## vacant O site with H and F introduced, near the interface of amorphous HfO$_2$ on amorphous SiO$_2$, 1.2 angstroms inside the HfO$_2$ (amorphous) from interface 1
TASK results
remark: one site in one model; the same calculation in HSE06 missed its lab check
(+2/0) charge transition level above the a-HfO$_2$ VBM: 2.70 eV

## interstitial O near the a-HfO$_2$/a-Al$_2$O$_3$ interface, host: amorphous Al$_2$O$_3$, depth from interface 2: 0.3 Å, coordination at charge 0: 2 Al + 1 Hf, at charge -2: 2 Al + 1 Hf
HSE results
remark: one site in one model; a metastable level; includes a wider rearrangement of the stack; the defect moves or rebonds away from this site; not converged with the cell's size; this method missed its lab check
(-1/-2) charge transition level above the a-HfO$_2$ VBM: 1.40 eV
trap depth below the conduction band of amorphous HfO$_2$, -1/-2 transition: 4.15 eV
(-1/-2) charge transition level above the a-Al$_2$O$_3$ VBM: 1.17 eV
trap depth below the conduction band of amorphous Al$_2$O$_3$, -1/-2 transition: 4.27 eV